Computed values

Task: estimate the rev-vdW-DF2 result for triclinic K₂Mn(SO₄)₂·2H₂O [P-1] (remark: in its own antiferromagnetic order).
Answer: total magnetic moment per atom 0.00 μB/atom

Q: What does r2SCAN+D3 give for covellite CuS [P63/mmc]?
A: The total magnetic moment per atom is 0.00 μB/atom.

Q: What does SCAN give for lacunar spinel GaV₄S₈ [F-43m]?
A: The total magnetic moment per atom is 0.38 μB/atom.
In experiments on GaV4S8 (F-43m), the saturation moment per atom is 0.062 μB.

Q: What does SCAN give for orthorhombic Sr₂(VO)₃(SeO₃)₅ [Pnma] (remark: in its own antiferromagnetic order)?
A: The total magnetic moment per atom is 0.00 μB/atom.